Computed values

We ran HISS on H_i near the SiO2/GaN interfaces (polar faces of GaN) (4.8 Å into GaN from interface 2, N face (000-1) of GaN against SiO2, bonded to 1 N at charge +1 and to 3 Ga at charge -1) (remark: one site in one model; one charge is only metastable; the same calculation in HSE06 missed its lab check) and found that its ε(+1/0) − E_VBM, GaN is 4.19 eV.
When F at the N site near the GaN(0001) interface with Al2O3 on top (Ga-face GaN(0001)/Al2O3, interface no. 1, 4.7 Å on the GaN side) is calculated with HSE (remark: one site in one model; this method missed its lab check), the ε(+2/0) − E_VBM, GaN is 2.59 eV.